Computed values

Calculations on the BaCuGe (210) surface (space group No. 198) with r2SCAN+rVV10 yield a surface energy σ of 0.90 J/m².
With r2SCAN+U+rVV10, we obtain for CoCl2 (space group No. 137) a formation energy per atom of -0.99 eV/atom. In experiments on CoCl2 (CdCl2 type, R-3m), the formation enthalpy is -325.5 kJ/mol.
With DFT (r2SCAN), we obtain for Na2W2O7 (space group No. 64) an EST (hole) of 0.87 eV and a self-trapped hole (STH) level above Ev of 2.36 eV.
Calculations on Pr3CBr5 (space group No. 12) with r2SCANh (remark: 4f moments left out) yield a total magnetic moment per atom of 0.00 Bohr magnetons per atom.